La2ThO4Te (space group P4/mmm); r²SCAN; net magnetization 0.00 μB per atom
LiNb3Cl8 (space group Cmce); r²SCAN; net magnetization 0.00 μB per atom
SrLaAlO4 (space group I4mm); HSE; net magnetization 0.00 μB per atom
Sc3Ir2Ge3 (space group Cmcm); r²SCAN; net magnetization 0.00 μB per atom
YZrRu2 (space group P4/mmm); r2SCAN+rVV10; net magnetization 0.00 μB per atom
alpha-silver aluminium oxide; r²SCAN; net magnetization 0.00 μB per atom
magnesium dicarbide (space group P42/mnm); HSE; net magnetization 0.00 μB per atom
Hg2NiTeO6 (space group R-3); r²SCAN; net magnetization 0.00 μB per atom
titanium monosulphide (space group P-6m2); r2SCAN+rVV10; net magnetization 0.00 μB per atom
MnNi3Ga (space group C2/c); r²SCAN; net magnetization 0.00 μB per atom
Ba7SrW16O48(TeO3)8 (space group Cm); r²SCAN; net magnetization 0.00 μB per atom
Bi6VO12 (space group R-3); r²SCAN; net magnetization 0.00 μB per atom
MgRuO4 (space group P21/c); r²SCAN; net magnetization 0.00 μB per atom
ordered MoSe0.5S1.5 (space group P3m1); r2SCAN+rVV10; net magnetization 0.00 μB per atom
Sr2TiRuO6 (space group C2/m); r²SCAN; net magnetization 0.20 μB per atom
CaHfSb2 (space group R-3m); r2SCAN+rVV10; net magnetization 0.00 μB per atom